the gas-phase dissociation ZnH(SMe)⁺ → Zn(SMe) + H⁺
functional: ωB97M-V//ωB97X-D3(BJ)
remark: not checked against measurements
dissociation energy at 0 K: 8.05 eV

Σ13 (431)[-111] symmetric tilt grain boundary in rock-salt TiN
functional: r²SCAN
remark: not checked against measurements
grain boundary energy: 2.48 J/m²
excess volume per area: 0.54 Å

CH3C(O)O/Cu(111) adsorption system
functional: rev-vdW-DF2
net Bader charge on the adsorbate: -0.62 e
work function change on adsorption (one adsorbate per 0.9 nm²): -0.43 eV
highest harmonic wavenumber of the adsorbate: 3070 cm-1

gaseous IrBr2, name: iridium dibromide
functional: r2SCAN-D4//ωB97X-D3(BJ)
remark: not checked against measurements; a ground state's spin is unsure
adiabatic ionization energy: 9.38 eV

methylated amorphous SiO2 (a model of SiOCH), with 2.8 Si-CH3 and 1.4 OH per nm², carrying the product of O-H* + Ru(PhEt)(Et-chd) → O-Ru(PhEt)(Et-chd·H)*, H2 adsorbed, simulation cell cross-section 1.45 nm²
functional: HSE06-D3(BJ)//r2SCAN+rVV10
remark: not checked against measurements; one patch of a glass that a learned potential made; the slab may have a lower form
molecular adsorption energy (negative if bound): -0.07 eV

free-standing (101) slab of tetragonal (P42/nmc) HfO2 with 5 cation layers, indexing cell 3.6 Å × 3.6 Å × 5.2 Å, NH3 uptake of 1 per 45 Å² per side
functional: r2SCAN+rVV10
remark: not checked against measurements; it may have no barrier to the lower form; only metastable
change from the bulk in the spacing between cation layers 1 and 2 (counted from the surface, mean of both faces): -0.7 %
change from the bulk in the spacing between cation layers 2 and 3 (counted from the surface, mean of both faces): 0.0 %

strontium-doped ZnO, rocksalt phase, doping level 4.17% of cation sites, no applied stress, one SQS realization with cell contents Zn46Sr2O48
functional: HSE06 on r2SCAN+rVV10 geometries
remark: this method missed its lab check
calculated band gap (counting any defect levels): 2.8 eV

the gas-phase reaction SiMe3(NEt2) → SiMe3 + NEt2
functional: a collision-limit estimate on CCSD(T)//PBE0-D3(BJ)
remark: not checked against measurements
log10 of an upper bound on the high-pressure rate constant in s⁻¹ (200 °C): -24.0
log10 of an upper bound on the high-pressure rate constant in s⁻¹ (300 °C): -16.4
log10 of an upper bound on the high-pressure rate constant in s⁻¹ (400 °C): -11.0

4H-SiC:Al (P63mc, [Al] = 1.0×10²¹ cm⁻³, 2.08% of C sites), periodic array of neutral dopants, site beside 4 Si (hexagonal), at the undoped r2SCAN lattice, site symmetry 3m
functional: r²SCAN
remark: not checked against measurements; another form is close in energy, and other methods may prefer it
mean nearest-neighbor distance of Al: 2.207 Å
shortest nearest-neighbor distance of Al: 2.197 Å
longest nearest-neighbor distance of Al: 2.210 Å
displacement of Al from the lattice site: 0.02 Å
magnetic moment per dopant: 1 μB
mean nearest-neighbor distance of the replaced atom in the undoped host: 1.886 Å

CoCl2(10-14), reaction Co* + 2 Cl* → Co vacancy + CoCl2(g) at a top Co atom (originally bonded to 5 Cl), 1.49 nm² cell
functional: ωB97M-V//r2SCAN+rVV10
remark: not checked against measurements
desorption energy of the etch product: 3.11 eV

the reaction TiCpCl2* + AlH3Cl* → TiHCpCl2* + AlH2Cl* on Al-terminated Al3Ti(110)
functional: rev-vdW-DF2
remark: this method missed its lab check; only an estimate, as no saddle converged
activation barrier from the separately adsorbed reactants: 0.31 eV

scandium trialuminide (2 2 3), L12 structure, unreconstructed, vicinal to (111), lowest-energy edge termination in PBEsol at midway chemical potentials, whose least coordinated atom is Sc with 7 neighbours, with 0.33 more Sc atoms per period than the crystal and its terraces would have
functional: r2SCAN+rVV10 on rescaled PBEsol geometries
remark: not checked against measurements
surface energy (chemical potentials midway between the pure elements' limits): 1.6 J/m²